DFT results

1. Fe3Rh2Ga3 (space group R3m), partner: MgO(001), face: (1 0 4): DFT (r2SCAN) work of adhesion to MgO(001) (r2SCAN) 1.37 J/m2, r2SCAN adhesion-to-cohesion ratio on the (001) surface of MgO 0.35